Y3CuSi3 (space group C2/m) was studied in DFT (r2SCAN), where its shear modulus equals 68.7 GPa, its E equals 166 GPa, its Poisson coefficient equals 0.21, its volumetric mass density equals 4.91 g/cm³, its K equals 95.9 GPa and its elastic anisotropy (universal index) equals 0.16.